Computed values

At the r2SCAN meta-GGA level, Ti$_{4}$GaPN$_{2}$ in #187 shows an interband ε2 (0.5 eV) of 70, an interband ε2 (0.75 eV) of 53, an interband ε2 (1 eV) of 37, an interband ε2 (1.25 eV) of 28, an interband ε2 (1.5 eV) of 26 and an interband ε2 (2 eV) of 23.